First-principles data

WMo3S6Se2 (Imm2) / SevenNet-0+D3(BJ) (machine-learned potential) / ΔEf: -0.9 eV/atom